* insertion SiH(CH3)3(g) + SiHCl(g) → CH3SiH(CH3)SiHClCH3(g): CCSD(T)//ωB97X-D3(BJ) ΔH_rxn at 298 K -188.1 kJ/mol